Calculated properties

| formula | symmetry | case | theory | remark | energy of formation [eV] |
|---|---|---|---|---|---|
| Al₇P₃As₃Sb | Imm2, #44 | neutral V_Al defect (site 3 of 7), 28-atom simulation cell, with respect to the elemental phases | r2SCAN+rVV10 | doubtful: it includes the strain energy of another functional's geometry | 4.0 |
| In₂Ga₂P₃As | Amm2, #38 | neutral V_Ga defect (next to 2 As and 2 P), 32-atom simulation cell, with respect to the elemental phases | PBEsol | doubtful | 3.5 |
| KAgCdS₂ | P2/c, #13 | neutral Cdᵢ defect, 30-atom simulation cell, with respect to the elemental phases | LDA | doubtful: it includes the strain energy of another functional's geometry | 1.3 |
| In2Ga2SnO8 | C2/m | neutral O vacancy (next to 3 Ga and 1 In), 39-atom cell, from the pure elements | r2SCAN+rVV10 | - | 4.6 |
| HfTi₂SiO₈ | P2/m, #10 | neutral Si_Ti defect, 48-atom simulation cell, with respect to the elemental phases | LDA | doubtful: it includes the strain energy of another functional's geometry | 1.8 |
| Ag₄BiSb | F4̄3m, #216 | neutral Nᵢ defect, 24-atom simulation cell, with respect to the elemental phases | PBEsol | - | 2.3 |
| RbTl2InBr4 | P2/m | neutral Tl vacancy (site 2 of 2), 32-atom cell, from the pure elements | r2SCAN | doubtful: it includes the strain energy of another functional's geometry | 1.6 |
| Li4HF3 | Pm-3m | neutral H vacancy, 32-atom cell, from the pure elements | PBEsol+D3(BJ) | - | 2.1 |
| Rb₂ZnGe | Cmcm, #63 | neutral V_Zn defect, 32-atom simulation cell, with respect to the elemental phases | PBEsol | - | 1.5 |
| TiPd₄Au₃ | I4/mmm, #139 | neutral Au_Ti defect, 32-atom simulation cell, with respect to the elemental phases | PBEsol | - | 1.8 |
| quadruple perovskite LuFe₄Cu₃O₁₂ | - | neutral V_O defect, 40-atom simulation cell, with respect to the elemental phases | r2SCAN+rVV10 | doubtful: it includes the strain energy of another functional's geometry | 2.7 |
| Sc3Hf3MnBi2 | P-62m | neutral Hf vacancy, 27-atom cell, from the pure elements | HSE06 | doubtful: it includes the strain energy of another functional's geometry | 1.6 |
| HfZr4C5 | I4/mmm | neutral C interstitial, 50-atom cell, from the pure elements | SOGGA | doubtful: it includes the strain energy of another functional's geometry | 3.4 |
| Ag₅Cu₄ | P31m, #157 | neutral V_Ag defect (next to 6 Ag and 6 Cu), 27-atom host supercell, Ag-rich regime | SevenNet-0 (machine-learned potential) | - | 0.7 |
| MnAu₄Al₂ | I4/mmm, #139 | neutral V_Al defect, 28-atom simulation cell, with respect to the elemental phases | HSE06 | doubtful: it includes the strain energy of another functional's geometry | 1.2 |
| Ti₇WCu₈ | Amm2, #38 | neutral V_Ti defect (site 2 of 5), 32-atom simulation cell, with respect to the elemental phases | OFR2 | doubtful: it includes the strain energy of another functional's geometry | 3.2 |
| ordered Ge₀.₂Si₀.₈ | I4₁/a, #88 | neutral V_Ge defect, 40-atom host supercell, Si-rich regime | LDA | doubtful: it includes the strain energy of another functional's geometry | 4.0 |
| Mg₂NiGa₈ | P4/mmm, #123 | neutral V_Mg defect, 33-atom simulation cell, with respect to the elemental phases | PET-OMat-S (machine-learned potential) | - | 0.4 |
| AuAg₃ | C2/m, #12 | neutral V_Ag defect (next to 8 Ag and 4 Au), 36-atom host supercell, Ag-rich regime | r2SCAN+SOC | doubtful: it includes the strain energy of another functional's geometry | 0.8 |
| YCu₂Zn | Pnma, #62 | neutral V_Cu defect (9-fold site), 32-atom simulation cell, with respect to the elemental phases | PET-OMat-S (machine-learned potential) | - | 0.8 |
| Hf2Sn2S7Se | P3m1 | neutral Hf vacancy (site 1 of 2), 36-atom cell, from the pure elements | r2SCAN+D3(BJ) | - | 7.9 |
| CaPd₂Ga₃ | P6/mmm, #191 | neutral V_Pd defect, 36-atom simulation cell, with respect to the elemental phases | HSE06 | doubtful: it includes the strain energy of another functional's geometry | 1.9 |
| ZrPtPd2 | P4/mmm | neutral Pt vacancy, 32-atom cell, from the pure elements | r2SCAN | - | 2.8 |
| In3GaN4 | I-42m | neutral H interstitial, 32-atom cell, from the pure elements | PBEsol | - | 0.8 |
| BaFeAl₃ | Pm3̄m, #221 | neutral Al_Fe defect, 35-atom simulation cell, with respect to the elemental phases | PET-OMat-S (machine-learned potential) | - | 2.8 |
| NbCr4Ga | F-43m | neutral Nb vacancy, 24-atom cell, from the pure elements | r2SCAN+rVV10 | - | 5.0 |
| CuGeAsSe | R3m, #160 | neutral Cu_As defect, 28-atom simulation cell, with respect to the elemental phases | HSE06 | doubtful: it includes the strain energy of another functional's geometry | 1.5 |
| Pb₃SnSe₃Te | Amm2, #38 | neutral V_Pb defect (next to 5 Se and 1 Te), 32-atom simulation cell, with respect to the elemental phases | HSE06 | doubtful: it includes the strain energy of another functional's geometry | 1.9 |
| Sr₂LaInTe₄ | P2/m, #10 | neutral V_Sr defect (site 2 of 2), 32-atom simulation cell, with respect to the elemental phases | PET-OMat-S+D3(BJ) (machine-learned potential) | - | 3.8 |
| TaNb₅C₃ | R3, #146 | neutral V_Ta defect, 36-atom simulation cell, with respect to the elemental phases | PBEsol | - | 5.3 |
| AgCu₃Zn₄ | P4/mmm, #123 | neutral Ag_Cu defect (site 2 of 3), 32-atom simulation cell, with respect to the elemental phases | LDA | doubtful: it includes the strain energy of another functional's geometry | -0.2 |
| La₂Ir₄GaSi₃ | P4̄m2, #115 | neutral V_Ir defect (site 2 of 3), 30-atom simulation cell, with respect to the elemental phases | HSE06 | doubtful: it includes the strain energy of another functional's geometry | 2.9 |